Formula; Space group; System; Method; Remark; Energy of NH3's fragments side by side in r2SCAN [eV]
CaNbN2 (10-14); No. 166; -; r2SCAN; on (10−14), N next to Ca, H to N; -0.75
Sr3MgSn3; C2/m; (20-1) surface; r2SCAN; on (20−1), N next to Sr, H to Sn; -0.41
KCu2Ga3 (100); No. 63; -; r2SCAN; on the KGa side of (100), N next to K, H to Ga; -0.06
SrCu2Ga3 (100); No. 63; -; r2SCAN; on the SrGa side of (100), N next to Sr, H to Ga; -1.25
YSi2 (10-11); No. 191; -; r2SCAN; on (10−11), N next to Si and Y, H to Si; -0.32
Mn2VGe; Fm-3m; (110) surface; r2SCAN; on (110), next to Mn and V; -1.98
CoNi3Si4 (011); No. 6; -; r2SCAN; on the first side of (011), N next to Si, H to Co and Ni; -1.26
Ce3AsS3 (100); No. 198; -; r2SCAN; on (100), N next to Ce, H to As; -1.43